Calculated properties

- Al2Si2O7 in No. 227, under 6 GPa: PBEsol wavenumber of the lowest-lying optical phonon at the Brillouin zone centre (negative if imaginary) -171.0 cm-1, ⟨ε∞⟩ 3.552, mean long-wavelength refractive index 1.885, refractive index difference ne − no 0.000 [experiment: Al2Si2O7 (high-pressure phase): refractive index = 1.757 (at 589 nm, mean index, synthesised above about 100 kbar, possible OH content)]